First-principles data

rev-vdW-DF2 run on IrCp(CO)2 adsorbed on Ir(111) precovered with 5.6 CO per nm², 1.61 nm² cell (remark: this method missed its lab check on clean surfaces; an adsorbate's ring lies on the surface, and has nearly left its metal) finished: adsorption energy E_ads (negative = bound) = -2.50 eV, adsorption energy relative to that on the clean surface (positive = destabilized) = 1.06 eV
HSE06 ΔSCF on r2SCAN+rVV10 geometries run on 2×1-reconstructed Si(100) slab with both atoms of every dimer singly F-terminated, C atom (bonded to 3 H and N; C-N 1.44 Å; one of 6 alike) of intact adsorbed Zr(NMe2)4, coverage 0.85 per nm² (remark: not checked against measurements; at best metastable, as a reacted form is lower) finished: core-electron binding-energy shift, C 1s, relative to C bonded to 3 H and N in Zr(NMe2)4 gas, averaged over 8 such sites = 0.62 eV
PBEsol ΔSCF on r2SCAN+rVV10 geometries run on bare W(110), Cl atom (bonded to Zr, and to 3 W of the surface) of intact adsorbed ZrCl4, coverage 0.88 per nm² (remark: its lab check passed, but had no case like this; partly dissociated, with a bond stretched by over 18%) finished: Cl 2p3/2 core-level binding energy (CLBE, Fermi-level reference, aligned to one measured peak) = 199.72 eV
G0W0@ωB97X-D3(BJ)//ωB97X-D3(BJ) run on gaseous Si(OtBu), name: (tert-butoxo)silicon (remark: not checked against measurements) finished: binding energy of the occupied level numbered 7 from the HOMO, degenerate sets counted once = 13.0 eV, binding energy of the occupied level numbered 8 from the HOMO, degenerate sets counted once = 13.5 eV, binding energy of the occupied level numbered 9 from the HOMO, degenerate sets counted once = 14.1 eV, binding energy of the occupied level numbered 10 from the HOMO, degenerate sets counted once = 14.5 eV, binding energy of the occupied level numbered 11 from the HOMO, degenerate sets counted once = 14.8 eV, binding energy of the occupied level numbered 12 from the HOMO, degenerate sets counted once = 15.8 eV
r2SCAN run on amorphous indium zinc oxide with an atomic In:Zn ratio of 5:1, O atom (bonded to 3 In and 1 Zn; 2.79 Å from the defect) at an O vacancy holding one H (charge +1; as H on metal; the missing O was bonded to 4 In; nearest metals In at 2.1 Å, In at 2.2 Å, In at 2.2 Å, In at 2.4 Å and In at 3.8 Å) (remark: such values missed their lab check; a learned potential made the glass; includes a lasting rearrangement of the glass) finished: NQCC C_Q for ¹⁷O = 2.83 MHz, electric field gradient asymmetry parameter = 0.32
HSE06 on r2SCAN geometries run on amorphous In-Ga-Zn-O (In:Ga:Zn = 5:1:3), Zn atom (bonded to 4 O; to 5 O without the defect; 2.60 Å from the defect) at interstitial H (charge +1; as a hydroxyl; nearest metals In at 2.5 Å, In at 2.6 Å, Zn at 2.6 Å, In at 2.7 Å and Zn at 2.7 Å) (remark: such values missed their lab check; a learned potential made the glass) finished: zinc-67 quadrupolar coupling C_Q = 12.6 MHz
r2SCAN+rVV10 run on noncrystalline SiO2 with a mixed termination of Me3SiO (2.1 per nm²) and OH (2.1 per nm²), etch step (*O)3Si(OSi(CH3)3) + H2O(g) → (*O)3Si(OH) + Si(CH3)3(OH)(g) (H2O replacing OSi(CH3)3), at the Si that starts bonded to O at 1.59, O at 1.61, O at 1.65 and O at 1.65 Å, whose 1.59 Å bond breaks, 1.45 nm² cell (remark: not checked against measurements; one patch of a glass that a learned potential made; one site of one small amorphous model) finished: E_ads of the reactant (negative if bound) = -0.41 eV, overall reaction energy (isolated reactants to isolated products) = 0.25 eV, adsorbed product complex energy with respect to the isolated reactants = -0.27 eV, desorption energy of the gas-phase product = 0.51 eV
r2SCAN run on Mo3Si (trimolybdenum silicide) [Pm-3n], V_Si–Br complex, Br next to 12 Mo (remark: rough, from a coarse k-mesh) finished: V_rel = 5.4 Å3
r2SCAN run on ordered AlSb0.125As0.875 [F-43m], Ni_Al, an ordered alloy, on the 16e site with 3 As + 1 Sb neighbours at a mean 2.49 Å (remark: this charge state isn't settled) finished: shortest Ni–As bond length, q = +1 = 2.31 Å, off-center distance of the Ni dopant, charge state +1 = 0.18 Å, shortest Ni–As bond length, q = 0 = 2.34 Å, off-center distance of the Ni dopant, charge state 0 = 0.17 Å
rev-vdW-DF2 on r2SCAN+rVV10 geometries run on one C atom on free-standing monolayer 1H-WSe2 with two Se vacancies, one in each face and as close as they can be (remark: r2SCAN+rVV10 missed the one such barrier measured; bonds of the sheet break open; only between two bound sites, not for getting free; partly strain, at r2SCAN+rVV10's lattice constant) finished: permeation barrier across the sheet relative to the landing site = 0.35 eV
HSE06 at r2SCAN's lattice run on wurtzite AlN [P63mc], B on Al's site next to Mg on Al's site, charge +1, Cs symmetry, local vibrational mode: the 2nd highest of 2 (remark: may lie within the host's longitudinal optical band) finished: ω_harm = 972 1/cm
HSE06 on r2SCAN geometries run on amorphous In-Ga-Zn-O (In:Ga:Zn = 3:2:1), O atom (bonded to 2 In and 1 Ga; 3.09 Å from the defect) at an O vacancy holding two H (charge +2; as one H on metal and a hydroxyl; the missing O was bonded to 2 In and 1 Ga; nearest metals In at 2.0 Å, In at 2.1 Å, Ga at 2.8 Å, Ga at 3.0 Å and Ga at 3.4 Å) (remark: such values missed their lab check; a learned potential made the glass) finished: NQCC C_Q for ¹⁷O = 4.96 MHz
r2SCAN on HSE06 geometries run on monoclinic ZrO2 [P21/c], Mg on Zr's site next to Ta on Zr's site, charge 0, spin 1/2, about C1 symmetry, nucleus: O with 1 Mg at 2.18 Å and 2 Zr at 2.20 to 2.26 Å, with the most spin (remark: this charge is never the stable one) finished: ¹⁷O quadrupole coupling constant = -13.7 MHz, Voronoi spin population of the atom = 0.797 electrons
HSE06 on r2SCAN geometries run on amorphous In-Ga-Zn-O (In:Ga:Zn = 2:1:3), In atom (with a share of the trapped electrons; neighbours O at 2.08, 2.22, 2.26, 2.45 and 2.46 Å; nearest metal Zn at 2.58 Å; 4.91 Å from the defect) at interstitial H (charge -1; as a hydroxyl; nearest metals Zn at 2.4 Å, Ga at 2.4 Å, Zn at 2.4 Å, Zn at 2.7 Å and Ga at 3.1 Å) (remark: such values missed their lab check, which had only other elements; a learned potential made the glass; it may ionize in a larger cell; metals trap two of the electrons, and in HSE06 such forms are almost never as stable as charge +1) finished: C_Q(¹¹⁵In) = -449 MHz, electric field gradient asymmetry parameter = 0.78
ωB97X-D3(BJ) run on TS of the protolysis WO2ClI(g) + HI(g) → WO2I2(g) + HCl(g), singlet path finished: H-Cl distance (forming bond) = 1.70 Å, Mayer bond order of the developing hydrogen–chlorine bond = 0.30
DD-RSH-CAM run on ordered Mg0.125Zn0.875Se [F-43m], Ge_Se, an ordered alloy, on the 16e site with 4 Zn neighbours at a mean 2.47 Å (remark: a further charge may be stable) finished: max. stable charge state q = 4 e, lower end of the stable charge-state range = -2 e